r²SCAN+rVV10 run on TiN(111), with a full layer of O in the places of the next N, and H on one O in three, reaction Ru(tmm)(CO)3 → Ru(tmm)(CO)2* + CO (Ru(tmm)(CO)3 = tricarbonyl(trimethylenemethane)ruthenium), 0.93 nm² cell (remark: not checked against measurements) finished: adsorbed-product state energy with respect to the isolated reactants = 0.26 eV, reaction energy to the fully separated products, referenced to the separated reactants = 0.51 eV, energy required to desorb the gaseous product = 0.25 eV
rev-vdW-DF2 run on NH₃* + Br* → NH₂* + HBr* step on the (110) surface of Mo (remark: not checked against measurements) finished: reaction energy at infinite separation of the adsorbed species = 1.73 eV
GGA-PBEsol run on orthorhombic HfO₂ (space group Pca2₁), interstitial C, at the lowest point of the migration energy curve (remark: a rival form or path lies close; not checked against measurements) finished: lowest principal value of the elastic dipole tensor for q = +4, EF = E_VBM (positive = expansive) = 7.0 eV, intermediate principal value of the elastic dipole tensor (positive = expansive) for charge state +4, Fermi level at the VBM = 19.5 eV, largest principal elastic dipole component, q = +4, Fermi level referenced to and set at the VBM (positive sign for lattice dilation) = 24.5 eV
B2GP-PLYP-D3(BJ)//ωB97X-D3(BJ) run on gaseous TeBr3, name: tellurium tribromide (remark: not checked against measurements) finished: vertical ionization potential = 8.63 eV, first adiabatic ionization energy = 7.55 eV, vertical EA = 2.95 eV, adiabatic electron affinity EA_ad = 3.77 eV, first VDE of the corresponding monoanion = 3.87 eV
rev-vdW-DF2 run on cyclo[C(CCH)CCHCHCH]* → cyclo[C(CC)CCHCHCH]* + H* on Al/Co-terminated CoAl(110) (remark: this method missed its lab check) finished: forward activation barrier from the adsorbed reactant = 1.06 eV
r²SCAN+rVV10 run on 1L-MoS₂ after S → 2 O exchange at 8.6 S sites per nm², reaction S(surface) + O2(g) → 2 O(surface) + 1/2 S2(g), 1.40 nm² surface cell (remark: not checked against measurements; a rebuilt layer, which a real surface needn't reach) finished: average ΔE of reaction over the coverage range from zero to the present coverage = -1.73 eV
HSE06-D3(BJ)//r²SCAN+rVV10 run on hydroxylated anatase TiO₂(001) with 4.7 terminal OH/nm², etch step *Ti + *OH + HF(g) + NH3(g) → *Ti-F + H2O(g) + NH3(g) (HF turning OH into H2O, with NH3 as the proton's relay), 1.28 nm² surface cell (remark: not checked against measurements) finished: energy of the separated products relative to the separated reactants = -0.37 eV, best-site net reaction energy including product desorption, relative to the separated reactants = -0.42 eV
ωB97M-V/C-PCM//B3LYP-D4 run on aqueous-phase Ge–F scission of Ge(OH)₃-F by HCl, with 3 extra water molecules treated explicitly, 1 mol L⁻¹ preassembled etchant, via an associative pathway (remark: this method missed its lab check) finished: ΔGRC relative to isolated reactants (T = 25 °C) = 21.3 kJ/mol, free energy of the Ge–Cl bond-forming transition state TS1 relative to the isolated reactants at 25 °C = 15.1 kJ/mol, Gibbs free energy of the intermediate (adduct) relative to the separated reactants at 25 °C = 5.3 kJ/mol, ΔG_TS2 (Ge-F breaking + H transfer, T = 25 °C, relative to the free reactants) = 29.1 kJ/mol, Gibbs free energy of the product complex relative to the separated reactants at 25 °C = 10.3 kJ/mol
scalar-relativistic r²SCAN run on He–Kr pair (neutral atoms, isolated), lowest-energy spin-unrestricted solution found finished: spin-squared expectation value ⟨S²⟩ at 1.3 Å = 0.00, spin-squared expectation value ⟨S²⟩ at 1.4 Å = 0.00, spin-squared expectation value ⟨S²⟩ at 1.5 Å = 0.00, spin-squared expectation value ⟨S²⟩ at 1.6 Å = 0.00, spin-squared expectation value ⟨S²⟩ at 1.8 Å = 0.00, spin-squared expectation value ⟨S²⟩ at 2 Å = 0.00
PBE0-D4//rev-vdW-DF2 run on solid Nb(C2H6Se)Cl5 (C2H6Se has SMILES C[Se]C), molecular crystal, space group Cmc21, 2 formula units per primitive cell (remark: the same calculation in rev-vdW-DF2 missed its lab check on differences between like compounds; melting and decomposition are ignored; this method overstates metal-organics' vapor pressures, on average over tenfold) finished: log10 of the 25 °C saturation vapor pressure in Pa = 0.2, log10 of the 50 °C saturation vapor pressure in Pa = 1.3, log10 of the 100 °C saturation vapor pressure in Pa = 3.2, log10 of the 150 °C saturation vapor pressure in Pa = 4.6, T_sub(P_vap = 1 Torr) = 343 K
B3LYP-D4/C-PCM run on first intermediate in the aqueous cleavage of the Si-H bond of Si(SiH3)F2-H (a cluster model of silicon) by HF2⁻, 3 further explicit waters, etchant at 1 mol/L, associative path; at this point: adduct finished: Si–H(leaving group) distance = 1.480 Å
PBE0-D3(BJ)//ωB97X-D3(BJ) run on the gas-phase dissociative electron attachment e⁻ + MoCl5(NHMe) → MoCl4(NHMe)⁻ + Cl (remark: not checked against measurements) finished: thermodynamic energy threshold E_thr at 0 K = -2.29 eV
HSE06 on r²SCAN geometries run on amorphous InGaZnO4, O atom (neighbours Ga at 1.85 Å (which has 4 O), In at 2.15 Å (6 O), In at 2.37 Å (4 O), In at 2.44 Å (4 O); 3.06 Å from the defect) at an O vacancy (charge 0; the missing O was bonded to 2 In and 1 Zn; nearest metals In at 1.7 Å, In at 2.0 Å, Zn at 2.6 Å, Ga at 3.4 Å and Ga at 3.7 Å) (remark: such values missed their lab check; a learned potential made the glass) finished: oxygen-17 quadrupolar coupling C_Q = 3.88 MHz, quadrupole asymmetry parameter η = 0.71
LAK ΔSCF on r²SCAN geometries run on amorphous oxide with a metal composition of In:Ga:Zn = 1:1:2, Zn atom (neighbours O at 2.02, 2.04, 2.04 and 2.13 Å; H at 1.67 Å; nearest metal Zn at 2.82 Å; 1.66 Å from the defect) at interstitial H (charge -1; as H on metal; nearest metals Zn at 1.7 Å, In at 1.9 Å, Zn at 2.3 Å, Zn at 2.9 Å and Ga at 3.1 Å) (remark: not checked against measurements; a learned potential made the glass; usually not the lowest form at this charge; includes a lasting rearrangement of the glass; without the cell's charged background, about 0.2 eV higher per unit of positive charge) finished: core-electron binding energy shift ΔCEBE of Zn 2p from the Zn mean in the defect-free film = -0.13 eV
B3LYP-D4/C-PCM run on third transition state in the aqueous cleavage of the Si-O bond of Si(OH)2F-OSiH3 (a cluster model of SiO2) by HF with HCl, 3 further explicit waters, etchant at 1 mol/L, its parts already together, associative path; at this point: Si-O breaks finished: Si–O(leaving group) distance = 2.221 Å, imaginary frequency (absolute value) = 151 cm^-1
PBEsol ΔSCF on r²SCAN+rVV10 geometries run on ZnO(0001) (wurtzite, hydroxylated, 5.6 bridging OH/nm²), surface Zn atom (bonded to 3 O, and to Cl of the adsorbate; 1.4 Å below the adsorbate-free surface's top heavy atom; one of 3 alike) beside reacted BCl3 (split into BCl (on O) and 2 × Cl (on Zn)), adsorbate coverage of 0.92 per nm² (remark: its lab check passed, but had no case like this; the slab has an unscreened polarization field; the slab's own field lowers the top's lines by roughly 0.2 eV against the substrate's; its calibration, in a metal, may not carry over; other products may be lower) finished: Zn 2p3/2 XPS binding energy referred to the vacuum level of the surface before adsorption and calibrated to a single measured peak = 1024.49 eV